Relaxed structures from a DFT study of a P vacancy near the interface of HfO2 on In-terminated InP(001)

They can include metastable forms and reference structures, such as a clean host or a free molecule. Learned potentials proposed many of the starting structures, and made any amorphous part.

A periodic cell (H4Hf80In96O182P79, charge -2, net moment 1 μB), relaxed in HSE06:
441
Lattice="11.8136 11.8136 0 -11.8136 11.8136 0 -0.8021 0.7051 27.9106" pbc="T T T"
O 1.333 1.633 0.216
In -2.689 5.62 0.212
O 1.339 13.45 0.215
In -2.658 17.371 0.16
In -0.09 8.849 0.277
In -6.525 9.372 0.312
In 5.257 9.362 0.31
In -0.09 20.619 0.252
H -2.151 10.556 0.385
In 8.57 11.877 0.712
In -3.024 12.057 0.66
In -0.318 3.076 0.79
In -0.232 14.982 0.788
In -9.102 11.984 1.181
In 2.726 11.982 1.174
P -4.647 16.314 1.451
P 7.172 16.299 1.542
P 3.971 7.583 1.57
P -1.758 19.272 1.584
P 4.044 19.398 1.626
P 1.287 4.81 1.674
P -1.755 7.511 1.663
P 1.356 16.671 1.732
P -4.855 10.607 1.799
P 4.344 13.695 1.934
P -7.509 13.755 1.864
P 1.065 10.385 2.037
P 6.919 10.393 1.956
P 1.04 22.184 2.004
P 9.971 13.416 2.132
P -1.777 13.6 2.193
In 5.903 6.397 2.922
In 5.648 17.882 3.003
In -3.325 9.031 3.112
In -0.259 6.077 3.231
In 8.171 8.412 3.235
In -0.311 17.906 3.232
In 2.702 3.419 3.264
In 2.652 15.134 3.275
In 2.652 20.74 3.34
In 2.704 8.924 3.359
In 5.584 11.941 3.432
In -6.211 12.077 3.351
In 8.431 14.967 3.371
In -3.392 15.14 3.372
In 11.417 11.871 3.528
In -0.312 11.995 3.479
P 4.319 4.875 4.611
P -4.763 7.53 4.611
P 1.23 1.711 4.676
P -1.809 4.641 4.725
P 9.812 10.273 4.679
P -1.872 10.448 4.732
P -7.724 10.538 4.743
P 4.211 16.538 4.702
P 1.145 7.528 4.793
P -4.765 13.546 4.822
P 1.239 13.543 4.772
P -1.963 16.69 4.806
P 1.121 19.363 4.797
P 4.2 10.354 4.879
P 7.054 13.447 4.861
In -6.211 9.025 6.144
In -0.409 15.057 6.125
In -3.595 18.443 6.109
In -0.311 3.117 6.164
In -3.3 6.103 6.177
In 2.726 6.103 6.198
In 5.873 8.681 6.23
In -0.34 9.034 6.21
In 8.571 11.878 6.222
In -3.275 12.002 6.202
In 2.676 11.953 6.217
In -9.189 12.051 6.214
In 5.567 14.989 6.219
In -6.251 15.111 6.193
In 2.665 17.93 6.203
In -0.382 20.883 6.221
P 1.163 4.628 7.617
P -4.735 10.488 7.65
P -7.706 13.565 7.644
P 1.136 16.458 7.631
P -4.746 16.567 7.649
P -1.821 7.559 7.667
P 1.116 10.541 7.686
P 7.075 10.468 7.716
P 10.044 13.423 7.659
P -1.784 13.486 7.652
P 4.091 13.51 7.68
P 7.053 16.448 7.701
P -1.809 19.419 7.718
P 4.121 19.412 7.688
P 1.138 22.371 7.671
P 4.085 7.579 7.759
In -6.221 12.031 9.032
In 2.603 3.186 9.129
In -0.313 6.09 9.11
In 5.598 11.997 9.066
In 8.553 14.914 9.101
In -3.294 15.003 9.054
In 2.582 14.99 9.111
In -0.333 17.927 9.124
In 2.599 20.881 9.139
In 5.546 6.084 9.206
In -3.263 9.027 9.159
In 2.581 9.057 9.167
In -0.341 12.009 9.181
In 5.564 17.918 9.179
In -3.235 20.873 9.215
In -0.318 23.799 9.208
P -7.691 10.583 10.529
P -4.742 13.458 10.538
P 1.147 1.729 10.633
P -1.787 4.594 10.562
P -4.729 7.552 10.643
P 4.106 10.572 10.555
P 7.069 13.432 10.579
P 1.132 13.54 10.626
P -1.796 16.42 10.571
P 3.998 16.486 10.643
P 1.117 19.407 10.641
P 3.992 4.664 10.687
P 1.088 7.581 10.653
P -1.751 10.437 10.675
P -4.731 19.367 10.656
P -1.721 22.263 10.732
In -6.293 14.904 11.946
In 5.517 14.917 11.936
In -6.236 9.102 11.991
In 5.574 9.09 12.002
In -3.292 11.929 12.012
In -9.146 12.055 12.003
In 2.653 12.056 12.004
In -0.273 3.261 12.116
In -3.244 6.017 12.084
In 8.533 11.925 12.054
In -0.282 15.077 12.107
In -3.252 17.841 12.091
In 2.488 6.143 12.213
In 2.502 17.957 12.195
In -0.361 8.922 12.289
In -0.329 20.734 12.304
P -1.831 13.497 13.406
P 9.991 13.508 13.429
P -4.836 16.337 13.421
P 6.975 16.342 13.415
P -7.718 7.724 13.51
P 4.085 7.722 13.523
P -4.775 10.494 13.547
P 1.29 10.548 13.497
P -10.503 10.554 13.507
P 7.034 10.488 13.56
P -7.666 13.468 13.575
P 4.143 13.476 13.564
P -1.842 7.333 13.73
P -1.829 19.146 13.733
P 0.935 4.779 13.776
P 0.944 16.596 13.757
In -0.483 11.865 14.684
In -8.99 15.257 14.736
In 2.825 15.261 14.732
In -0.469 23.683 14.692
In -3.52 14.709 14.817
In 8.29 14.717 14.824
In -6.212 17.952 14.762
In 5.604 17.957 14.759
In -3.423 8.888 14.985
In -6.048 12.11 15.027
In 5.762 12.117 15.022
In -3.414 20.702 14.985
In -8.836 9.404 15.06
In 2.965 9.408 15.06
O -1.646 10.184 15.166
O -1.636 22.002 15.168
O 3.981 5.078 15.589
O 3.984 16.898 15.586
In -0.805 6.006 15.771
In -0.803 17.821 15.769
O -2.352 4.311 15.867
O -4.762 7.177 15.876
O -4.621 13.317 15.912
O 7.184 13.325 15.914
O -2.341 16.112 15.86
O -4.758 18.988 15.872
O -7.339 10.648 16.004
O 4.467 10.657 15.999
H 2.167 8.948 16.509
H 2.173 20.733 16.499
O -0.399 7.938 16.721
O -0.224 11.828 16.742
O -0.4 19.752 16.726
O -9.3 14.892 16.789
O 2.519 14.894 16.785
O -0.219 23.642 16.752
Hf -1.109 9.86 17.042
Hf -1.108 21.675 17.046
O 0.953 5.65 17.128
O -3.212 9.044 17.139
O 0.953 17.462 17.124
O -3.209 20.859 17.139
Hf 3.113 5.111 17.422
Hf 3.117 16.922 17.418
O -6.762 12.97 17.623
O 5.05 12.972 17.63
O -4.821 15.433 17.703
O 6.992 15.435 17.712
Hf -2.889 4.082 17.771
O -5.007 11.242 17.786
O 6.805 11.245 17.791
Hf -2.89 15.893 17.762
O -1.552 5.742 17.885
O 2.991 7.111 17.851
Hf -4.632 7.413 17.858
Hf -6.986 10.865 17.945
Hf 4.826 10.866 17.94
O -2.719 13.853 17.9
O 9.093 13.853 17.903
O -1.552 17.552 17.879
O 2.993 18.919 17.856
Hf -4.632 19.23 17.853
O -0.066 2.815 17.956
O -0.057 14.624 17.954
Hf -4.727 13.335 18.145
Hf 0.972 7.554 18.219
Hf 7.085 13.338 18.151
Hf -8.426 13.839 18.245
Hf 3.385 13.84 18.247
Hf 0.973 19.366 18.218
O -6.004 8.816 18.259
O 5.81 8.819 18.256
O 0.595 9.549 18.322
O -2.069 11.116 18.317
O 9.744 11.116 18.32
O -7.424 15.68 18.343
O 4.39 15.681 18.345
O 0.6 21.362 18.321
Hf -0.91 1.075 18.384
O -6.336 6.328 18.397
O -8.889 11.79 18.42
O 2.923 11.793 18.418
Hf -0.908 12.887 18.379
O -6.337 18.144 18.386
Hf 0.069 4.548 18.79
Hf 0.067 16.359 18.784
O -3.964 5.609 18.91
O -3.963 17.423 18.898
Hf -3.723 10.187 19.036
Hf 8.09 10.19 19.042
O 2.041 4.827 19.198
O 2.039 16.637 19.193
Hf -7.571 7.674 19.423
Hf 4.242 7.675 19.421
O -3.314 7.982 19.386
Hf -5.828 16.38 19.434
Hf 5.984 16.379 19.445
O -3.314 19.796 19.386
O -7.836 9.782 19.533
O 3.978 9.788 19.532
O -1.891 4.162 19.59
O -11.38 11.888 19.614
O 0.43 11.888 19.61
O -1.891 15.97 19.582
Hf -9.953 10.443 19.675
Hf 1.861 10.445 19.675
O -0.22 6.843 19.848
O -5.526 14.4 19.842
O -0.22 18.654 19.845
O 2.131 8.193 19.94
O -4.11 12.273 19.89
O 7.704 12.279 19.895
O 6.287 14.402 19.851
O 2.132 20.002 19.942
Hf -2.3 6.322 19.991
Hf -2.302 18.134 19.982
O -8.733 14.282 20.16
O 3.084 14.282 20.165
O -1.425 1.485 20.512
O 4.135 5.626 20.507
O -1.425 13.302 20.508
O 4.138 17.417 20.523
O -5.027 9.818 20.636
O 6.79 9.821 20.642
O -2.339 10.144 20.616
O -2.342 21.964 20.621
O -6.816 12.108 20.692
O 5 12.117 20.708
O 0.308 4.057 20.772
O 0.304 15.873 20.771
Hf 2.313 4.297 21.164
Hf 2.307 16.107 21.155
O 0.54 9.897 21.339
Hf -0.868 11.47 21.259
O 0.542 21.706 21.341
Hf -0.863 23.282 21.264
O -6.974 7.995 21.375
O 4.841 8.004 21.373
Hf -6.853 10.216 21.441
Hf 4.963 10.219 21.442
Hf -5.065 13.219 21.408
Hf 6.756 13.225 21.418
Hf -1.576 3.29 21.463
O -8.985 11.087 21.498
O 2.826 11.097 21.495
Hf -1.582 15.106 21.457
O -5.325 16.817 21.464
O 6.496 16.821 21.48
O -2.509 5.229 21.718
Hf 1.006 7.796 21.724
O -2.519 17.038 21.704
Hf 1.01 19.612 21.726
Hf -8.434 13.072 21.777
Hf 3.388 13.079 21.788
O -3.578 14.559 22.037
O 8.236 14.57 22.046
Hf -3.619 9.903 22.14
Hf 8.198 9.911 22.152
O -9.834 14.491 22.319
O 1.973 14.496 22.318
Hf -6.807 17.943 22.327
Hf 5.012 17.937 22.336
O 1.818 5.973 22.359
O 1.837 17.787 22.356
O -3.627 7.986 22.525
O -6.809 13.913 22.537
O -3.618 19.812 22.532
O -5.096 11.413 22.62
O 6.724 11.419 22.621
O -11.38 12.257 22.619
O 0.421 12.261 22.616
O 5.015 13.928 22.552
O -0.451 7.724 22.94
O -2.14 11.193 22.851
O 9.688 11.182 22.86
O -0.443 19.535 22.945
O 2.307 8.762 22.967
O 2.305 20.575 22.976
O -7.89 16.339 23.063
O 3.94 16.343 23.113
O -0.607 3.342 23.208
Hf -3.935 4.619 23.169
O -0.622 15.183 23.224
Hf -3.955 16.425 23.159
Hf -10.191 10.684 23.275
Hf 1.619 10.682 23.266
O -7.177 10.168 23.43
O 4.647 10.182 23.432
O -9.09 12.556 23.759
O 2.708 12.555 23.751
O -5.301 17.861 23.841
Hf 0.756 2.066 23.914
O -5.292 6.055 23.863
Hf 0.749 13.876 23.91
O 4.019 6.791 24.118
O 4.037 18.611 24.129
O -2.724 5.955 24.329
O -3.793 9.85 24.277
O 8.022 9.86 24.308
O -0.056 10.019 24.314
O -5.247 15.072 24.336
O -2.73 17.756 24.305
O -0.052 21.832 24.329
Hf 2.21 5.672 24.414
Hf -7.203 14.825 24.421
Hf 4.65 14.824 24.446
O 6.592 15.084 24.383
Hf 2.223 17.482 24.405
Hf -3.778 7.751 24.502
Hf -3.773 19.563 24.507
O -2.824 3.466 24.582
Hf -5.578 10.892 24.633
Hf 6.241 10.927 24.634
O -2.849 15.258 24.584
O 2.203 3.587 24.683
O 2.172 15.404 24.681
O -0.964 0.891 24.766
O 0.16 5.899 24.821
O 5.986 8.438 24.783
O -5.825 8.46 24.807
Hf -8.074 8.794 24.805
Hf 3.747 8.793 24.799
Hf -1.937 10.794 24.827
O -0.983 12.712 24.759
O 0.18 17.708 24.805
Hf -1.932 22.614 24.839
Hf -0.124 8.04 24.916
O -6.608 12.712 24.94
O 5.185 12.724 24.937
Hf -0.107 19.849 24.919
O -9.347 10.366 25.125
O 2.468 10.363 25.116
O 7.961 12.099 25.21
Hf -1.389 16.482 25.186
Hf -1.405 4.689 25.259
O 1.948 7.608 25.262
O -3.863 12.025 25.288
O 1.965 19.411 25.259
O -2.029 8.585 25.375
O -2.012 20.387 25.387
Hf -3.982 13.956 25.612
Hf -6.318 6.532 25.722
Hf 7.886 13.99 25.676
Hf -6.32 18.345 25.709
O -0.054 3.231 25.826
Hf -8.425 12.091 25.793
Hf 3.379 12.088 25.782
O -0.08 15.022 25.834
O -10.381 13.039 25.92
O 1.424 13.036 25.906
O -6.853 16.409 25.942
O 4.99 16.416 26.008
O -6.984 10.434 26.136
O 4.838 10.444 26.13
O -4.47 6.867 26.412
O -8.098 14.197 26.402
O 3.708 14.209 26.411
O -4.46 18.655 26.375
O -7.659 7.727 26.639
O 4.162 7.73 26.616
Hf -0.621 13.017 26.647
Hf -0.608 1.205 26.655
O 2.206 5.243 26.667
Hf -9.96 15.091 26.671
Hf 1.844 15.088 26.658
O 2.22 17.048 26.681
O -1.15 11.07 26.771
O -1.18 22.896 26.802
O -2.411 13.827 26.969
O 9.478 13.941 26.962
O 0.18 8.211 27.063
O -1.968 16.84 27.134
O 0.253 20.024 27.064
O -2.026 5.066 27.187
O -5.068 14.046 27.298
O 6.728 14.035 27.343
In 1.99 7.185 27.49
In 2.043 18.989 27.504
H 8.467 11.271 27.743
O -8.7 11.625 27.771
O 3.113 11.644 27.753
In -6.66 15.285 27.82
In 5.129 15.266 27.86
